Simulation summary

compound & symmetry & system & theory & remark & result & measured \\
\hline
elemental selenium & C2/m & at a pressure of 1.5 GPa & PBE & doubtful & D(E) averaged from about 0.2 eV below to about 0.2 eV above E$_F$ 0.175 states/eV per atom & - \\
Au$_7$Ta & Im$\bar{3}$m & - & PBEsol & - & D(E) averaged from about 0.2 eV below to about 0.2 eV above E$_F$ 1.443 states/eV per atom & - \\
TiAl & C2/m & - & PBEsol & - & D(E) averaged from about 0.2 eV below to about 0.2 eV above E$_F$ 0.647 states/eV per atom & - \\
MoTi$_3$ & Fm$\bar{3}$m & - & PBEsol & - & D(E) averaged from about 0.2 eV below to about 0.2 eV above E$_F$ 2.087 states/eV per atom; mean carrier speed at the Fermi energy 2.988 10⁵ m/s; maximum site-projected spin moment 0.001 μ_B & - \\
BrNNi$_2$ & P$\bar{6}$m2 & - & PBE & - & D(E) averaged from about 0.2 eV below to about 0.2 eV above E$_F$ 1.035 states/eV per atom; mean carrier speed at the Fermi energy 2.054 10⁵ m/s; maximum site-projected spin moment 0.000 μ_B & - \\
HfNb$_2$Si$_5$Ta$_2$ & R3m & - & AM05 & - & D(E) averaged from about 0.2 eV below to about 0.2 eV above E$_F$ 0.529 states/eV per atom & - \\
Ge$_2$InScTe$_5$ & P3m1 & - & LDA (VWN) & doubtful & D(E) averaged from about 0.2 eV below to about 0.2 eV above E$_F$ 0.151 states/eV per atom & - \\
AgSn$_2$ & P6/mmm & at a pressure of 4 GPa & AM05 & - & D(E) averaged from about 0.2 eV below to about 0.2 eV above E$_F$ 0.407 states/eV per atom & - \\
BiO$_6$Sn$_2$Ti & Fm$\bar{3}$m & - & PBEsol & - & D(E) averaged from about 0.2 eV below to about 0.2 eV above E$_F$ 0.203 states/eV per atom & - \\
In & R-3m & - & LDA & - & D(E) averaged from about 0.2 eV below to about 0.2 eV above E$_F$ 0.516 states/eV per atom & - \\
manganese disulphide & Pnnm & uniaxially strained by -0.75% along [100] & AM05 & - & D(E) averaged from about 0.2 eV below to about 0.2 eV above E$_F$ 0.288 states/eV per atom; maximum site-projected spin moment 1.089 μ_B; energy difference ΔE with respect to the unstrained lattice 0.669 meV/atom; uniaxial stress (+ tensile, − compressive) -1.939 GPa & unstrained MnS2 (Pa-3): ordered moment 5 μB (for Mn, 4.2 K) \\
ordered Zr$_{1.5}$Ti$_{1.5}$C$_2$ & P3m1 & - & PBEsol & doubtful & D(E) averaged from about 0.2 eV below to about 0.2 eV above E$_F$ 0.251 states/eV per atom & - \\